First-principles data

Task: estimate the PET-OMat-S (machine-learned potential) result for AlInAg2S2Se2 in C2, #5.
Answer: lowest optical phonon at the zone centre (negative if imaginary) 24.06 cm⁻¹